DFT results

BiGaPt₂Ti₂ in I4̄2d, (101) surface, terminated by half a layer of Pt, with TiBi beneath, from the bulk band edges by r²SCAN => EA 3.55 eV
SnSrO₃ in Imma, (121) surface, terminated by 2 O, with O beneath, from the bulk band edges by HSE06 => EA 4.11 eV
Co3Sb4O6F6 in R3, (02-21) surface, ending in half a plane of O2F2 over Sb, from the bulk band edges by r²SCAN+U => EA 3.31 eV
CdCu₂SiTeSe₃ in Cm, (110) surface, terminated by half a layer of Cd, with Te beneath, from the bulk band edges by HSE06 => EA 3.80 eV
CrAlY₂O₆ in P2₁/c, (101̄) surface, terminated by 2 O, with O beneath, from the bulk band edges by HSE06 => EA 1.24 eV
MoSrAsO₆ in P312, (101̄0) surface, As-terminated, with 2 O beneath, from the bulk band edges by HSE06 => EA 3.70 eV
Mg₂CaSb₂ in P3̄m1, (101̄2) surface, terminated by half a layer of Ca, with Mg beneath, from the bulk band edges by HSE06 => EA 2.34 eV
MgSe₂O₅ in Pbcn, (001) surface, Se-terminated, with O beneath, from the bulk band edges by r²SCAN => EA 2.43 eV
AlMg₂AgSe₄ in I4̄2m, (110) surface, AgAlSe₂-terminated, with Se beneath, from the bulk band edges by r²SCAN+rVV10 => EA 3.89 eV
Sr4SeS3 in C2/m, (201) surface, ending in half a plane of Se over Sr, from the bulk band edges by HSE06 => EA 2.30 eV
IrSbS in Pca2₁, (001) surface, Sb-terminated, with Ir beneath, from the bulk band edges by HSE06 => EA 4.35 eV
NiSi₃P₄ in I4̄2m, (110) surface, Si₂P₂-terminated, with NiSiP₂ beneath, from the bulk band edges by r²SCAN => EA 4.42 eV
C₈H₁₂Li₂N₂O₁₃ in P2₁/m, (100) surface, terminated by 2 H, with H₂O₄ beneath, from the bulk band edges by r²SCAN+rVV10 => EA 4.51 eV
SnCdCu₂Te₃Se in Cm, (010) surface, Cu-terminated, with 2 Te beneath, from the bulk band edges by r²SCAN+rVV10 => EA 5.15 eV
VLuO₃ perovskite, (100) surface, terminated by 2 O, with Lu beneath, from the bulk band edges by HSE06 => EA 2.51 eV
Bi2PdO4 in P4/ncc, (001) surface, ending in PdO4 over 4 Bi, from the bulk band edges by HSE06 => EA 3.42 eV
3R-TaSe₂, (0001) surface, Se-terminated, with Ta beneath, from the bulk band edges by r²SCAN+rVV10 => EA 5.42 eV
L21 CrRu₂Ge, (111) surface, terminated by half a layer of Ru, with Ge beneath, from the bulk band edges by HSE06 => EA 3.66 eV
Zn₇MgO₈ in Cm, (001) surface, Zn₂O₂-terminated, with Zn₂O₂ and Zn₂O₂ beneath, from the bulk band edges by r²SCAN => EA 4.79 eV
10H-SiC in P3m1, (101̄0) surface, terminated by Si₂C₂ (out of Si₃C₃), with Si₄C₄ beneath, from the bulk band edges by r²SCAN => EA 3.48 eV [experimental value: SiC (6H, P63mc): electron affinity = 3.9 eV]
RbBaMnO4 in Pnma, (101) surface, ending in 2 O over Rb, from the bulk band edges by HSE06 => EA 1.93 eV
chalcopyrite GaAgTe₂, (110) surface, Te-terminated, with AgGa beneath, from the bulk band edges by HSE06 => EA 4.14 eV
huntite CaMg₃C₄O₁₂, (112̄3) surface, terminated by half a layer of O, with half a layer of C, Ca, half a layer of O, O, O, half a layer of Mg, C, 2 O, 2 O (out of 3 O) and Mg beneath, from the bulk band edges by HSE06 => EA 0.90 eV
C₄H₃KN₂O₄ in C2/c, (010) surface, O-terminated, with H beneath, from the bulk band edges by r²SCAN+rVV10 => EA 2.77 eV
ZnC₂O₄ in P2₁/c, (001) surface, O-terminated, with O and C beneath, from the bulk band edges by HSE06 => EA 3.67 eV
Ba₂SiP₂ in P2₁/c, (011) surface, Ba-terminated, with BaP beneath, from the bulk band edges by r²SCAN+rVV10 => EA 1.58 eV
Al₃InN₄ in Cm, (001) surface, Al-terminated, with N and N beneath, from the bulk band edges by HSE06 => EA 2.44 eV
langasite-type SnGa₅La₃O₁₄, (101̄0) surface, Ga-terminated, with O beneath, from the bulk band edges by r²SCAN => EA 3.87 eV
CuMoO4-III in P-1, (111) surface, ending in 2 O over O, from the bulk band edges by r²SCAN => EA 5.64 eV
Sn₂MgO₃ in Pnma, (001) surface, Sn-terminated, with O beneath, from the bulk band edges by r²SCAN => EA 3.35 eV
hexagonal Li₂O₂, (101̄1) surface, terminated by half a layer of Li, with Li and O beneath, from the bulk band edges by r²SCAN => EA 0.76 eV
InNi₂Zr₂Sb in I4̄2d, (001) surface, Zr₂InSb-terminated, with 2 Ni beneath, from the bulk band edges by r²SCAN => EA 3.81 eV